DFT results

amorphous phase of ZrSiO₄, one H2O molecule, deepest energy well in a single cell, centered 2.28 Å from the closest atom of the undisturbed matrix, with a closest contact of 1.59 Å between H and O by r²SCAN+rVV10 (remark: not checked against measurements; a learned potential made the glass; bonds of the glass change; for the intact gas, which may also react with the glass) -> solution energy (from the free gas, negative if bound) -1.15 eV, zero-point correction to the solution energy 0.13 eV
amorphous In-Ga oxide (In:Ga = 2:1), O atom (bonded to 3 In and 1 Ga at 1.88 to 2.34 Å), defect-free, quenched sample 4 by HSE06 on r²SCAN geometries (remark: such values missed their lab check; a learned potential made the glass) -> quadrupole coupling C_Q of ¹⁷O -2.68 MHz
a shorted capacitor of polar (Pca21) Hf0.5Zr0.5O2 (001) between Ta-ended TaN(111) electrodes, 8 cation planes thick, ordered alloy, rock-salt TaN strained to fit the film, abrupt single-domain model, polarization counted from cubic fluorite, with 1/2 O removed and 1/2 N added for each outermost cation at its top interface, polarized toward the top interface by RPBE on r²SCAN+rVV10 geometries (remark: not checked against measurements; an electrode reconstructed; a band edge is near the Fermi level in r2SCAN+rVV10, so carriers may spill into the film) -> out-of-plane electric field in the film (negative if it opposes the polarization) -3.7 MV/cm
interstitial H in amorphous In-Sc oxide (In:Sc = 5:1) by DFT (r2SCAN) (remark: a learned potential made the glass; not checked against measurements; the RPA puts such levels lower in energy) -> standard deviation over sites of the transition level (+1/-1, counting only the hydride at -1) 0.15 eV